formula, system, functional, remark, "relative energy with respect to the average oxygen site, charge +1 [eV]"
H interstitial in amorphous InGaZnO4, "O bonded to In ×1, Ga ×1 and Zn ×1, mean of such sites", DFT (r2SCAN), a learned potential made the glass; not checked against measurements, -0.21